Calculated properties

Calculations on CsYS2O8 (P-3m1, no. 164) with HSE06 hybrid DFT yield an E_f of -2.29 eV/atom.
With PET-OMAD-S (machine-learned potential), we obtain for MgZn3S2Te2 (Amm2, no. 38) an E_f of -0.68 eV/atom.
Calculations on KNaYScSe4 (P2/m) with SOGGA (remark: doubtful: it includes the strain energy of another functional's geometry) yield an E_f of -1.59 eV/atom.
With DFT-LDA, we obtain for ScAgSe2 (P-3m1, no. 164) an E_f of -1.11 eV/atom.
With DFT (PBEsol), we obtain for LuPdCuSn (F-43m, no. 216) an E_f of -0.64 eV/atom.
With vdW-DF3-opt2, we obtain for PtCdAgZn (P4mm, no. 99) an E_f of -0.15 eV/atom.
Calculations on K2ThSnS4 (P2/m, no. 10) with DFT (PBEsol) yield an E_f of -1.41 eV/atom.
With DFT-LDA, we obtain for BaTiN2 (P4/nmm, no. 129) an E_f of -1.90 eV/atom.